{"compound": "In4Se3S2", "space_group": "C2/m", "method": "r2SCAN", "lowest zone-centre optic mode frequency (negative when imaginary) [cm^-1]": 56.38}
{"compound": "Mg5OTe4", "space_group": "I-4m2", "method": "PBEsol", "lowest zone-centre optic mode frequency (negative when imaginary) [cm^-1]": 24.38, "relative permittivity εr (electronic contribution, averaged over directions)": 5.918, "orientationally averaged refractive index in the long-wavelength limit": 2.433, "Δn (ne − no)": 0.136}
{"compound": "wurtzite beryllium oxide", "method": "PBEsol", "lowest zone-centre optic mode frequency (negative when imaginary) [cm^-1]": 323.7, "lattice thermal conductivity (κxx + κyy + κzz)/3 at 300 K [W/(m K)]": 367.3, "lattice contribution to the thermal conductivity normal to the c axis at 300 K [W/(m K)]": 368.9, "c-axis κ_lat at 300 K [W/(m K)]": 364.1, "orientation-averaged phonon thermal conductivity at 300 K for isotopically pure material [W/(m K)]": 375.1, "measured": "thermal conductivity = 260 W/(m K) (ceramic, 293 K), thermal conductivity = 370 W/(m K) (bromellite, in the basal plane), thermal conductivity = 250 W/(m K) (wurtzite, ceramic)"}
{"compound": "Cs2KZrOH5", "space_group": "I4mm", "method": "r2SCAN", "lowest zone-centre optic mode frequency (negative when imaginary) [cm^-1]": 57.64, "relative permittivity εr (electronic contribution, averaged over directions)": 2.995, "orientationally averaged refractive index in the long-wavelength limit": 1.731, "Δn (ne − no)": 0.006}
{"compound": "HfNbP2", "space_group": "R3m", "method": "PBEsol", "lowest zone-centre optic mode frequency (negative when imaginary) [cm^-1]": 149.4, "basal-plane resistivity due to electron-phonon scattering at 300 K [μΩ-cm]": 41.04, "c-axis electron-phonon resistivity at 300 K [μΩ-cm]": 32.82, "dimensionless electron–phonon coupling λel-ph": 0.607, "mean free path of electrons at 300 K [nm]": 3.664}
{"compound": "CdZnSSe", "space_group": "Pmm2", "method": "PBEsol", "lowest zone-centre optic mode frequency (negative when imaginary) [cm^-1]": 59.45}
{"compound": "fluorite-type PtSn2", "space_group": "Fm-3m", "system": "+2.4% biaxial strain in the (110) plane, other dimensions held", "method": "HSE06", "lowest zone-centre optic mode frequency (negative when imaginary) [cm^-1]": 108.1}
{"compound": "Sc2In2GaN5", "space_group": "C2/m", "method": "PBEsol", "lowest zone-centre optic mode frequency (negative when imaginary) [cm^-1]": 112.4, "relative permittivity εr (electronic contribution, averaged over directions)": 9.618, "orientationally averaged refractive index in the long-wavelength limit": 3.101}
{"compound": "ordered Mg0.75Hg0.25S", "space_group": "P-43m", "method": "LDA", "lowest zone-centre optic mode frequency (negative when imaginary) [cm^-1]": 55.38}
{"compound": "Li2TiCl6", "space_group": "R-3", "method": "r2SCAN+D3(BJ)", "lowest zone-centre optic mode frequency (negative when imaginary) [cm^-1]": 98.22}
{"compound": "Sc2S", "space_group": "P4/nmm", "method": "MACE-MPA-0 (machine-learned potential)", "lowest zone-centre optic mode frequency (negative when imaginary) [cm^-1]": 94.52}
{"compound": "YLaInSn", "space_group": "F-43m", "method": "HSE06", "lowest zone-centre optic mode frequency (negative when imaginary) [cm^-1]": 91.36}
{"compound": "Ru2CuAl3", "space_group": "Cmmm", "method": "HISS", "lowest zone-centre optic mode frequency (negative when imaginary) [cm^-1]": 158.1}
{"compound": "CuZn2GaS4", "space_group": "I-4", "method": "PET-OMAD-S (machine-learned potential)", "lowest zone-centre optic mode frequency (negative when imaginary) [cm^-1]": 85.76}
{"compound": "VMo3", "space_group": "Fm-3m", "method": "LDA", "lowest zone-centre optic mode frequency (negative when imaginary) [cm^-1]": 226.5}
{"compound": "LaAuGe2", "space_group": "R-3m", "method": "PET-OMat-S (machine-learned potential)", "lowest zone-centre optic mode frequency (negative when imaginary) [cm^-1]": 89.35}
{"compound": "L12 Pd3Sn", "space_group": "Pm-3m", "system": "+3.6% biaxial strain in the (001) plane, other dimensions held", "method": "vdW-DF2", "lowest zone-centre optic mode frequency (negative when imaginary) [cm^-1]": 46.19}
{"compound": "ZrRu6P4", "space_group": "P-6m2", "method": "PBEsol", "lowest zone-centre optic mode frequency (negative when imaginary) [cm^-1]": 50.89, "basal-plane resistivity due to electron-phonon scattering at 300 K [μΩ-cm]": 92.56, "c-axis electron-phonon resistivity at 300 K [μΩ-cm]": 28.72, "dimensionless electron–phonon coupling λel-ph": 0.458, "mean free path of electrons at 300 K [nm]": 4.862}
{"compound": "BaSrSn2N4", "space_group": "I-4", "system": "-0.5% uniaxial strain along [110]", "method": "PBEsol", "lowest zone-centre optic mode frequency (negative when imaginary) [cm^-1]": 105.6}
{"compound": "NaAgIn2S4", "space_group": "I-4", "system": "on the lattice of NaAgGa2S4", "method": "HSE06", "lowest zone-centre optic mode frequency (negative when imaginary) [cm^-1]": 15.55}
{"compound": "SrVF6", "space_group": "R-3m", "system": "+2% biaxial strain in the (11-20) plane, other dimensions held", "method": "HSE06", "lowest zone-centre optic mode frequency (negative when imaginary) [cm^-1]": 43.24}
{"compound": "Ag2ZrCl6", "space_group": "R-3", "system": "+1% biaxial strain in the (0001) plane", "method": "r2SCAN+D3(BJ)", "lowest zone-centre optic mode frequency (negative when imaginary) [cm^-1]": 29.63}
{"compound": "MgSn2Bi2", "space_group": "Cmc2_1", "system": "on the lattice of MgSn2Sb2", "method": "MACE-MPA-0 (machine-learned potential)", "lowest zone-centre optic mode frequency (negative when imaginary) [cm^-1]": 19.65}
{"compound": "Rh3Cd2Sb", "space_group": "P-3m1", "system": "on the lattice of Rh3Zn2Sb", "method": "PBEsol", "lowest zone-centre optic mode frequency (negative when imaginary) [cm^-1]": 112.6}
{"compound": "PtSnSeS2", "space_group": "C2/m", "system": "-0.75% biaxial strain in the (010) plane", "method": "rVV10", "lowest zone-centre optic mode frequency (negative when imaginary) [cm^-1]": 26.38}
{"compound": "B5P2As2Sb", "space_group": "Imm2", "method": "PET-OMAD-S (machine-learned potential)", "lowest zone-centre optic mode frequency (negative when imaginary) [cm^-1]": 116.7, "lattice thermal conductivity (κxx + κyy + κzz)/3 at 300 K [W/(m K)]": 113.2, "orientation-averaged phonon thermal conductivity at 300 K for isotopically pure material [W/(m K)]": 121.0}
{"compound": "CaAg2GeS4", "space_group": "I222", "system": "-0.75% uniaxial strain along [100]", "method": "PBEsol", "lowest zone-centre optic mode frequency (negative when imaginary) [cm^-1]": 44.17}
{"compound": "Ta4Pt", "space_group": "Fmmm", "method": "PET-OMAD-S (machine-learned potential)", "lowest zone-centre optic mode frequency (negative when imaginary) [cm^-1]": 42.07}
{"compound": "kotulskite (palladium monotelluride)", "space_group": "P6_3/mmc", "system": "-2.25% uniaxial strain along [0001], other dimensions held", "method": "r2SCAN", "lowest zone-centre optic mode frequency (negative when imaginary) [cm^-1]": 71.92}
{"compound": "Ti4PdPt3Ge4", "space_group": "P-43m", "method": "r2SCAN", "lowest zone-centre optic mode frequency (negative when imaginary) [cm^-1]": 106.8}
{"compound": "Cs2AgAuTe2", "space_group": "P-6m2", "method": "PET-OMat-S+D3(BJ) (machine-learned potential)", "lowest zone-centre optic mode frequency (negative when imaginary) [cm^-1]": 31.91}
{"compound": "AuAgCl6", "space_group": "P312", "system": "+1.12% shear strain between [0001] and [1-100]", "method": "PBEsol", "lowest zone-centre optic mode frequency (negative when imaginary) [cm^-1]": 38.69}